Calculations on the H_i defect in Ca4Bi2Se (space group #9) with a hydrogen-like model (on r²SCAN+rVV10's band mass) yield an acceptor level of interstitial hydrogen above the valence-band maximum of 0.01 eV and a depth of the defect's deepest level from the nearer band edge of 0.01 eV.